Computed values

DFT-PBEsol predicts that Ba1 Co1 F6 (R-3m, rhombohedral) has a density of states within about 0.2 eV of the Fermi level of 0.852 states/eV per atom, a spin polarisation near the Fermi level of -99.98 % and a largest spin moment on one atom of 0.744 μB.

DFT-HSE06 predicts that Hf3 N4 Sc2 (P-3m1, trigonal) has a density of states within about 0.2 eV of the Fermi level of 0.218 states/eV per atom.

DFT-PBEsol gives Ir2 La2 Ni1 (Immm, orthorhombic) a lowest optical phonon at the zone centre (negative if imaginary) of 63.19 cm⁻¹.

optB88-vdW gives Ra2 S2 Se1 Sr1 (C2/c, monoclinic) (remark: doubtful: it includes the strain energy of another functional's geometry) an energy of formation of -2.18 eV per atom.

DFT (LDA) gives Cu1 Ge1 P1 S1 (R3m, rhombohedral) a density of states within about 0.2 eV of the Fermi level of 0.077 states/eV per atom.

DFT-r2SCAN predicts that Cu2 Ga3 Sc1 (P6/mmm, hexagonal) has a density of states within about 0.2 eV of the Fermi level of 0.277 states/eV per atom.

BEEF-vdW predicts that Ag1 Au1 Cs2 Te2 (P-6m2, hexagonal) (-0.5% [0001] uniaxial strain) has a volume of 39.8 Å³ per atom.

DFT (LDA) gives Y2CS (R3m) (-1.5% biaxial strain in the (11-20) plane) a calculated smallest direct gap of 0.215 eV.

AM05 gives Ba3CaSe4 (Cmmm) a calculated band gap of 1.93 eV.

PBEsol+D3(BJ) gives Na3H2F (P-3m1) (remark: doubtful: it includes the strain energy of another functional's geometry) an energy of formation of -1.11 eV per atom.

DFT-r2SCAN gives Au3 Nb1 W2 (P4/mmm, tetragonal) (cell parameters taken from NbW<sub>2</sub>Ir<sub>3</sub>) a density of states within about 0.2 eV of the Fermi level of 0.876 states/eV per atom, a Drude plasma energy (mean over directions) of 6.534 eV, a Drude plasma energy (in the basal plane) of 7.180 eV, a resistivity times mean free path, ρλ (mean over directions) of 6.665 10⁻¹⁶ Ω m² and a resistivity times mean free path, ρλ (in the basal plane) of 5.164 10⁻¹⁶ Ω m².

optB88-vdW+U predicts that Au2 Ga1 Lu1 S4 (I-4, tetragonal) has a calculated smallest direct gap of 0.753 eV.

r2SCAN0 predicts that In2 S2 Te1 (I4<sub>1</sub>md, tetragonal) has a volume of 31.7 Å³ per atom.

r2SCAN+D3(BJ) gives HfZrSnS6 (R3) (at 0.5 GPa) (remark: without LO-TO splitting) a top optical phonon of 335 cm⁻¹.

DFT-PBEsol gives Al1 Cu3 Ga2 S6 (C2/m, monoclinic) (remark: doubtful) a mean electronic relative permittivity of 8.270 and a long-wavelength refractive index (mean over directions) of 2.876.

DFT-r2SCAN gives Cu3 La6 Ni1 (Amm2, orthorhombic) a longest distance from Ni to its first shell of neighbours of 3.153 Å.

DFT-r2SCAN gives Ac1 Cl1 S1 (F-43m, cubic) (under biaxial strain of -1% in the (111) plane) a volume of 29.1 Å³ per atom.

HISS gives Au1 Zn3 (Pm-3m, cubic) a density of states within about 0.2 eV of the Fermi level of 0.194 states/eV per atom and a mean Fermi velocity of 15.93 10⁵ m/s.

DFT-r2SCAN gives hcp Co (P6<sub>3</sub>/mmc, hexagonal) (-1% [1-100] uniaxial strain) (remark: doubtful: the result may have an error that comes from the set-up or the analysis; without LO-TO splitting) a top optical phonon of 131 cm⁻¹.

PET-OMat-S (machine-learned potential) predicts that Al1 Ga1 P2 (P-4m2, tetragonal) (+1.5% [100] uniaxial strain) has a mean lattice thermal conductivity at 300 K of 44.01 W/(m K), a lattice thermal conductivity across the c axis at 300 K of 48.83 W/(m K), a lattice thermal conductivity along the c axis at 300 K of 34.36 W/(m K) and a mean lattice thermal conductivity at 300 K with a single isotope of each element of 45.19 W/(m K).

DFT-HSE06 predicts that HfPdCuSi2 (I-4m2) (remark: without LO-TO splitting) has a top optical phonon of 545 cm⁻¹.

TASK predicts that As1 F4 K1 (C2, monoclinic) (under biaxial strain of +0.75% in the (001) plane) has a calculated smallest direct gap of 6.334 eV.

LAK gives H1 I2 Rb1 (C2/c, monoclinic) (remark: doubtful: it includes the strain energy of another functional's geometry) an energy of formation of -0.96 eV per atom.

DFT-PBEsol predicts that Al3 As1 Ga1 N3 (P3m1, trigonal) (remark: without LO-TO splitting) has a top optical phonon of 705 cm⁻¹.